Computed values

[DFT-r2SCAN] CsHBr2 in I4/mcm, #140: volume = 35 Å^3/atom
[DFT-HSE06] TiHf2VO8 in C222, #21, biaxially strained by -2% in the (100) plane: magnetic moment per atom = 0.1 Bohr magnetons per atom
[DFT-PBEsol] Ti4CoPd in P4/mmm, #123: volume = 15 Å^3/atom
[DFT-r2SCAN] Ag2CdSnS2Se2 in Aem2: volume = 27 Å^3/atom
[DFT-PBEsol] Al2PSb in I-42d, #122: hole conductivity effective mass (directional harmonic mean) = 0.298 m0
[DFT-r2SCAN] Ti4NiAg in P4/mmm, #123, biaxially strained by +2% in the (110) plane: DOS near E_F (about ±0.2 eV) = 0.704 states/eV per atom, E_strained − E_unstrained = 5.682 meV/atom, mean in-plane stress σ_∥ (positive = tensile) = 2.892 GPa
[DFT-PBEsol] Cu4In4Se7S in Imm2, #44: volume = 24 Å^3/atom
[rev-vdW-DF2] Ag2SnCl6 in R-3, #148: volume = 24 Å^3/atom